Q: What does HSE06 hybrid DFT give for Ni2MoGe3 (No. 26)?
A: The near-Fermi-level density of states (DOS, window half-width ≈ 0.4 eV) is 0.207 states/eV per atom.

Task: estimate the r²SCAN+SOC result for a neutral Sr vacancy (next to 5 Ga and 3 Ir) in Sr2IrGa2 (C2/m) (30-atom cell, from the pure elements) (remark: doubtful: it includes the strain energy of another functional's geometry).
Answer: ΔEf 2.37 eV

Task: estimate the DFT-LDA result for Ba2Rh (No. 164).
Answer: near-Fermi-level density of states (DOS, window half-width ≈ 0.2 eV) 0.595 states/eV per atom and average vF 5.079 10⁵ m/s

Q: What does PET-OMat-S (machine-learned potential) give for the neutral Al vacancy in RuRhAlSi (No. 216) (32-atom cell, μi = μi(pure element))?
A: The ΔEf is 1.00 eV.